Calculated properties

Compound; Symmetry; System; measured; Method; Remark; Result
K2AgVS4; Fddd; holes; -; r²SCAN+SOC; -; "Seebeck coefficient S at T = 300 K and doping concentration 1e+18 cm⁻³ 595 μV/K; Seebeck coefficient S at T = 300 K and doping concentration 1e+19 cm⁻³ 398 μV/K; Seebeck coefficient S at T = 300 K and doping concentration 1e+20 cm⁻³ 208 μV/K; Seebeck coefficient S at T = 300 K and doping concentration 1e+21 cm⁻³ 67 μV/K"
β-NaAlO2; -; -; -; r²SCAN; -; mass-specific isochoric heat capacity at 298 K 0.873 J g⁻¹ K⁻¹
La3CuO6; P2/m; at T = 300 K; -; r²SCAN; -; "ω at 50% κph accumulation 56 cm⁻¹; ω at 90% κph accumulation 248 cm⁻¹"
Co2MnGe; Fm-3m; -; -; r²SCAN; without LO-TO splitting; highest Γ-point phonon frequency 282 cm⁻¹
SrThP2S8; P42/mbc; at 600 K; -; r²SCAN+rVV10; -; "a-axis lattice thermal conductivity 0.80 W/mK; lattice contribution to the b-axis thermal conductivity 0.80 W/mK; κL along c 1.2 W/mK"
alpha-BaZrF6; -; holes; -; r²SCAN+SOC; The holes are so heavy that they may hop rather than move in bands, which the calculation assumes; "Seebeck coefficient S at T = 600 K and doping concentration 1e+18 cm⁻³ 830 μV/K; Seebeck coefficient S at T = 600 K and doping concentration 1e+19 cm⁻³ 632 μV/K; Seebeck coefficient S at T = 600 K and doping concentration 1e+20 cm⁻³ 434 μV/K; Seebeck coefficient S at T = 600 K and doping concentration 1e+21 cm⁻³ 236 μV/K"
Ba4Nb14O23; Cmmm; -; -; PBEsol; -; phonon energy ħω below which 50% of the resistivity ρ(77 K) arises 19 meV
Ba2MgB6O12; R-3; holes; -; HSE06+SOC; -; "Seebeck coefficient S at T = 300 K and doping concentration 1e+18 cm⁻³ 729 μV/K; Seebeck coefficient S at T = 300 K and doping concentration 1e+19 cm⁻³ 530 μV/K; Seebeck coefficient S at T = 300 K and doping concentration 1e+20 cm⁻³ 331 μV/K; Seebeck coefficient S at T = 300 K and doping concentration 1e+21 cm⁻³ 129 μV/K"
LiNbO3-type ZnSnO3; -; holes; -; PBEsol on HSE06 bands+SOC; At their thermal speed the carriers would travel less than 0.5 nm between collisions, so transport in bands, which the calculation assumes, doesn't hold; "drift mobility μd at T = 300 K 2.5 cm² V⁻¹ s⁻¹; weighted mobility (T = 300 K) 55 cm² V⁻¹ s⁻¹; diffusion constant at 300 K 0.065 cm²/s; momentum relaxation time at 300 K 5.6 fs; acoustic-mode share of the electrical resistance to the nearest 5 per cent 10; m*_cond(300 K) 4.0 m0"
Sr4MgFe2O6S2; P-4m2; -; -; r²SCAN; -; "maximum phonon frequency 668 cm⁻¹; highest long-wavelength LO phonon frequency ωLO 667 cm⁻¹; mean vibrational frequency 266 cm⁻¹; Debye characteristic temperature from the first moment of the phonon spectrum 510 K; largest phonon DOS gap 7 cm⁻¹; ZPVE 49.4 meV atom⁻¹"
Zn2TaN3; Cmc21; -; -; r²SCAN; -; "elastic stiffness C44 58.3 GPa; elastic stiffness C55 55.9 GPa; elastic stiffness C66 58.8 GPa"
Ba2CaAs2; P21/c; -; -; r²SCAN and r²SCAN+rVV10; -; highest infrared-active longitudinal optical mode frequency 251 cm⁻¹
ZnBeSe2; Pmn21; -; -; r²SCAN; -; "F_vib(50 K) 43 meV atom⁻¹; F_vib(100 K) 40 meV atom⁻¹; F_vib(200 K) 24 meV atom⁻¹; F_vib(298 K) -1 meV atom⁻¹; F_vib(600 K) -119 meV atom⁻¹; F_vib(1000 K) -333 meV atom⁻¹"
Rb2CoSe2; Ibam; -; -; r²SCAN+rVV10; without LO-TO splitting; highest Γ-point phonon frequency 235 cm⁻¹
Si2SeS3; Cm; -; -; r²SCAN; -; "Frohlich parameter (hole) 0.90; Frohlich parameter (electron) 0.68"
NiSi; Pmmn; -; NiSi (Pnma): resistivity 14 μΩ cm; r²SCAN; -; electron-phonon resistivity at 300 K 9.6 μΩ-cm
Ge2TeSe; R3m; -; -; r²SCAN+SOC; The undoped crystal's own electrons and holes change the coefficient by 10 μV/K or more up to 10¹⁸ per cm³ at 300 K, up to 10¹⁹ at 600 K and up to 10²⁰ at 900 K, and the second set's often at heavier doping and lower temperature too. Those values, of which some even have their sign reversed, hang on the gap, and on giving electrons and holes the same relaxation time. r2SCAN usually makes a gap too narrow. HSE06 gives these bands a gap of 0.30 eV; "intrinsic a-axis conductivity normalised by the relaxation time τ at 300 K 0.19 ×10¹⁸ per Ω m s; intrinsic a-axis conductivity normalised by the relaxation time τ at 600 K 2.1 ×10¹⁸ per Ω m s; intrinsic a-axis conductivity normalised by the relaxation time τ at 900 K 5.8 ×10¹⁸ per Ω m s; relaxation-time-normalized electrical conductivity of the undoped crystal parallel to the c axis at 300 K 0.15 ×10¹⁸ per Ω m s; relaxation-time-normalized electrical conductivity of the undoped crystal parallel to the c axis at 600 K 1.6 ×10¹⁸ per Ω m s; relaxation-time-normalized electrical conductivity of the undoped crystal parallel to the c axis at 900 K 4.3 ×10¹⁸ per Ω m s"
Cu3AsSe4; I-42m; -; -; r²SCAN; -; "mean force-constant self-term for Cu 73 N/m; mean force-constant self-term for As 146 N/m; mean force-constant self-term for Se 117 N/m"
Mg5Se4S; Immm; -; -; r²SCAN; -; cell volume per atom 19.9 Å^3/atom
CdIn4Sb4Se; R3m; at T = 300 K; -; r²SCAN+rVV10; -; "cubic anharmonic force as a percentage of the harmonic force at classical thermal displacements 20; percent 4-phonon contribution to τ⁻¹ of heat-carrying phonons 23; 100 × κC/(κP + κC) 2"
β-LiAsSe2; -; -; -; r²SCAN; without LO-TO splitting; highest Γ-point phonon frequency 282 cm⁻¹
Hf4BN3; Pm-3m; -; -; PBEsol+SOC; -; "temperature coefficient of resistivity at 300 K 0.44 % per K; resistivity ρ at T = 77 K 2.3 μΩ-cm; 300 K resistivity of a 8 nm line along the most conductive of the three axes 30 μΩ-cm; electronic mean free path λ at T = 300 K weighted by contribution to the current 7.0 nm; transport relaxation time τtr (Drude model, 300 K) 8.2 fs; electronic part of the thermal conductivity at 300 K derived from the electrical resistivity via the W–F law 38 W/mK"
paraelectric BaAl2O4; -; -; -; r²SCAN; -; "vibrational frequency with the highest IR intensity 842 cm⁻¹; IR intensity of the most intense mode 1364 km/mol; combined IR intensity of all vibrational modes 4232 km/mol; highest infrared-active longitudinal optical mode frequency 980 cm⁻¹"
dissakisite-(La) (CaLaMgAl2Si3O12(OH)); -; at T = 600 K; -; r²SCAN; -; "wavenumber below which modes carry 50% of the heat in a polycrystal with 100 nm grains 98 cm⁻¹; wavenumber below which modes carry 90% of the heat in a polycrystal with 100 nm grains 492 cm⁻¹"